r2SCAN run on As at the Σ9 (114)[1-10] symmetric tilt grain boundary in bcc Mo, substituting for Mo 1.5 Å from the boundary plane, one solute atom per 0.84 nm² (remark: this method missed its lab check) finished: dopant or impurity segregation energy, bulk Mo substitutional site as zero (negative if trapped) = -1.04 eV